With HSE06//r2SCAN+rVV10, we obtain for the reaction H2S(g) → S(surface) + H2(g) on initially bare Ge(100), with buckled dimers (p(2×2)), after adsorbing 1.6 S per nm² (1.28 nm² cell) (remark: r2SCAN+rVV10 missed its lab check on metals; a rebuilt layer, which a real surface needn't reach) a mean differential reaction energy over the range from zero to this coverage of -0.67 eV.
With HSE06//r2SCAN+rVV10, we obtain for the reaction NH2(surface) + HCl(g) → Cl(surface) + NH3(g) on β-Si3N4(10-10) with 4.5 NH2 and 4.5 NH per nm², after Cl-for-NH2 exchange at 3.0 per nm² (surface unit cell of 1.32 nm²) (remark: not checked against measurements) a mean differential reaction energy over the range from zero to this coverage of -0.23 eV and an interval-averaged reaction energy (coverage from 1.5/nm² to the current coverage) of -0.15 eV.